crystal & symmetry & system & functional & remark & result \\
\hline
Zr$_2$Nb$_2$CN & P4mm & Hf-on-Zr substitution (HfZr) (next to 1 N), doped with 12.5% hafnium & r²SCAN+SOC & - & density of electronic states g(E) within roughly 0.4 eV on either side of the Fermi level 0.638 states/eV per atom \\
NbCo$_2$Ni & R$\bar{3}$m & (0001) facet, slab thickness = 6.2 Å & vdW-DF2 & - & work function 5.1 eV \\
ZrRhPdAl & I$\bar{4}$m2 & (1 0 0) facet, slab thickness = 8.3 Å & DFT-PBEsol & - & density of electronic states g(E) within roughly 0.2 eV on either side of the Fermi level 0.634 states/eV per atom \\
Na$_2$ZnO$_2$ & P2$_1$/c & K-on-Na substitution (KNa) (site 1 of 2), 1 of 16 replaced & DFT-r2SCAN & - & a-axis length 7.746 Å; b-axis lattice constant 5.982 Å; c-axis lattice parameter 5.720 Å; mean dopant–neighbour distance over the 4 closest atoms 2.540 Å; volume change per atom 2.021 % \\
Ca$_3$CrN$_3$ & Cmcm & neutral vacant Ca site (VCa) (site 1 of 2), cell size N$_{atoms}$ = 28 & DFT-r2SCAN & doubtful: differences from other cells or methods may come from unequal k-meshes, smearings or other settings & highest spin moment of any atom 0.708 μB \\
6H-Ba$_4$Ta$_2$O$_9$ & P6$_3$/m & Ca-on-Ta substitution (CaTa), 1 of 4 replaced & DFT-PBEsol & - & net spin magnetization integrated over the cell 3 μB; highest spin moment of any atom 0.813 μB \\
ZnSn$_4$ & C2/c & - & WC & - & density of electronic states g(E) within roughly 0.4 eV on either side of the Fermi level 0.471 states/eV per atom \\
Hf$_3$Ti$_2$TaN$_6$ & C2/m & (0 1 0) facet, slab thickness = 4.7 Å & DFT-PBEsol & - & E$_{surf}$ 2.9 J/m2 \\